WMoSe4 [Pmma], sheet, 1 layer
functional: r²SCAN+D3(BJ)
avg. NN distance r_NN: 2.528 Å
height difference Δz between the highest and lowest atoms: 3.326 Å
length of lattice vector a: 3.304 Å
b: 5.724 Å